At the r²SCAN level, KYSiS4 (space group P21) shows a magnetic moment of 0.00 Bohr magnetons per atom.
At the r²SCAN level, BaRh2B2 (space group I4/mmm) shows a formation energy per atom of -0.58 eV atom⁻¹.
At the r²SCAN level, Th<sub>2</sub>NiC<sub>2</sub> (space group I4/mmm) shows a mean atomic volume of 17.5 A^3/atom.
At the VASP (mBJ) level, a 1.65 µm Al<sub>3</sub>GaAs<sub>4</sub> film with a doping density of 1 × 10^15 cm^-3 (remark: an upper limit) shows a log10 tunnel current at BV of -20 A/cm².
At the HSE06 level, LiLuO<sub>2</sub> (space group I4<sub>1</sub>/amd) shows a calculated minimum direct band gap of 5.90 eV.
According to HSE06, ThSiSe (space group Imm2) has a formation energy per atom of -1.38 eV atom⁻¹.
According to r²SCAN, LaCuC(001) surface (space group P4<sub>2</sub>/mmc) has a surface energy per unit area of 1.26 J/m^2.
According to r²SCAN, TbRhSb (space group Pnma) has a formation energy per atom of -1.13 eV atom⁻¹.
According to PBE, LaRhPb(11-21) surface (space group P-62m) has a surface energy per unit area of 0.78 J/m^2.
According to r²SCAN, Er3Pt2 (space group I4/mcm) (remark: 4f levels left out) has a calculated E<sub>gap</sub> of 0.00 eV.
According to VASP (PBEsol with hybrid band edges), as-grown Si:Ga (Ga concentration 10^19.5 cm⁻³, growth at 1200 °C) (remark: in holes, at the solubility limit) has a log10 of the maximum achievable doping in cm⁻³ of 20.04.
At the r²SCAN level, CeTaC<sub>2</sub> (space group Fd-3m) shows a magnetic moment of 0.00 Bohr magnetons per atom.
According to r2SCAN+rVV10, 3R-YCuO<sub>2</sub> has a formation energy per atom of -2.61 eV atom⁻¹.
According to r2SCAN+rVV10, LaP<sub>2</sub>(11-2) surface (space group P2<sub>1</sub>/c) has a work function Φ of 4.19 eV.
According to r²SCAN, CsLa<sub>2</sub>H<sub>2</sub>S<sub>2</sub>(0001) surface (space group R-3m) (another cut) has a surface energy per unit area of 0.72 J/m^2.
According to VASP (PBEsol), cubic AlN, doped with 10^19 cm⁻³ Mg, grown at 1400 °C with anion share 0.7 has an acceptor ionisation energy of 0.252 eV.